{"formula": "LiSrAlF6", "sg": "P-31c", "xc": "DFT-r2SCAN", "net magnetic moment [μB per atom]": 0.0}
{"formula": "Cd1 Mg2 Mo1 O6", "sg": "#146", "xc": "r2SCAN with independent particles and HSE06's gap, where absorption reaches 1 per μm", "remark": "by direct transitions alone, 0.10 eV above the indirect gap", "photon energy at which absorption reaches 1 per μm [eV]": 3.69}
{"formula": "PbS", "sg": "Pnma", "xc": "r2SCAN+rVV10", "density [g/cm³]": 7.61, "cohesive energy [eV/atom]": 3.75, "measured": "PbS (Fm-3m): cohesive energy 570 kJ/mol (heats of formation); PbS (cubic, Fm-3m): density 7500 kg/m³ (299 K)"}
{"formula": "Tl2Sb2TeSe3", "sg": "R3m", "xc": "DFT-HSE06", "calculated least direct gap [eV]": 0.44}